Simulation summary

HSE06 hybrid DFT run on elemental silicon-I, V_Si-Te_Si pair, in its lowest form at each charge (remark: the spin is unsure) finished: minimum principal component of the elastic dipole tensor for q = 0 (positive = expansive) = -4.5 eV, middle principal value of the elastic dipole tensor Pij at q = 0 (positive = expands the crystal) = -4.5 eV, largest principal value of the elastic dipole tensor in charge state 0 (positive for lattice expansion) = 1.5 eV
r2SCAN meta-GGA run on θ-aluminum(III) oxide [C2/m], N_O-N_O pair, in its lowest form at each charge (remark: not checked against measurements) finished: minimum principal component of the elastic dipole tensor for q = 0 (positive = expansive) = -9.1 eV, middle principal value of the elastic dipole tensor Pij at q = 0 (positive = expands the crystal) = 8.2 eV, largest principal value of the elastic dipole tensor in charge state 0 (positive for lattice expansion) = 10.9 eV
HSE06 hybrid DFT run on 4H-carborundum, H_i-V_Si pair, in its lowest form at each charge (remark: not checked against measurements) finished: lowest eigenvalue of the elastic dipole tensor in charge state -2, with the Fermi level at the VBM (positive for lattice expansion) = 0.8 eV, second-largest principal value of the elastic dipole tensor Pij at q = -2 with the Fermi level at the valence band edge (positive sign for expansion) = 3.9 eV, largest principal value of the elastic dipole tensor in charge state -2 with the Fermi level at the VBM (positive for lattice expansion) = 12.6 eV
DD-r2SCAN run on monoclinic HfO2 [P21/c], Sc on Hf's site next to Y on Hf's site, in its lowest form at each charge (remark: not checked against measurements) finished: minimum principal component of the elastic dipole tensor for q = 0 (positive = expansive) = 6.1 eV, middle principal value of the elastic dipole tensor Pij at q = 0 (positive = expands the crystal) = 10.9 eV, largest principal value of the elastic dipole tensor in charge state 0 (positive for lattice expansion) = 17.0 eV
DD-r2SCAN run on α-quartz SiO2 [P3221], Au on Si's site, in its lowest form at each charge (remark: the supercell may bias an open shell's anisotropy; depends on the cell's size; not checked against measurements) finished: minimum principal component of the elastic dipole tensor for q = 0 (positive = expansive) = -3.2 eV, middle principal value of the elastic dipole tensor Pij at q = 0 (positive = expands the crystal) = 8.4 eV, largest principal value of the elastic dipole tensor in charge state 0 (positive for lattice expansion) = 16.7 eV
DD-r2SCAN run on beta-gallium sesquioxide, Zn_Ga-Li_Ga pair, in its lowest form at each charge (remark: the pair may not be bound; the supercell may bias an open shell's anisotropy; not checked against measurements) finished: lowest eigenvalue of the elastic dipole tensor in charge state -2, with the Fermi level at the VBM (positive for lattice expansion) = 6.0 eV, second-largest principal value of the elastic dipole tensor Pij at q = -2 with the Fermi level at the valence band edge (positive sign for expansion) = 7.6 eV, largest principal value of the elastic dipole tensor in charge state -2 with the Fermi level at the VBM (positive for lattice expansion) = 9.1 eV
r2SCAN meta-GGA run on wurtzite aluminium nitride, Sc_Al-B_Al pair, in its lowest form at each charge (remark: not checked against measurements) finished: lowest eigenvalue of the elastic dipole tensor in charge state -1, with the Fermi level at the VBM (positive for lattice expansion) = -11.6 eV, second-largest principal value of the elastic dipole tensor Pij at q = -1 with the Fermi level at the valence band edge (positive sign for expansion) = 2.2 eV, largest principal value of the elastic dipole tensor in charge state -1 with the Fermi level at the VBM (positive for lattice expansion) = 6.5 eV
DD-r2SCAN run on monoclinic ZrO2 [P21/c], Al on Zr's site next to N on O's site, in its lowest form at each charge (remark: not checked against measurements) finished: lowest eigenvalue of the elastic dipole tensor in charge state +2, with the Fermi level at the VBM (positive for lattice expansion) = -8.2 eV, second-largest principal value of the elastic dipole tensor Pij at q = +2 with the Fermi level at the valence band edge (positive sign for expansion) = -0.4 eV, largest principal value of the elastic dipole tensor in charge state +2 with the Fermi level at the VBM (positive for lattice expansion) = 2.1 eV
r2SCAN meta-GGA run on cubic yttrium sesquioxide [Ia-3], N_O-Al_Y pair, in its lowest form at each charge (remark: the supercell may bias an open shell's anisotropy; not checked against measurements) finished: minimum principal component of the elastic dipole tensor for q = 0 (positive = expansive) = -12.1 eV, middle principal value of the elastic dipole tensor Pij at q = 0 (positive = expands the crystal) = -9.4 eV, largest principal value of the elastic dipole tensor in charge state 0 (positive for lattice expansion) = -7.2 eV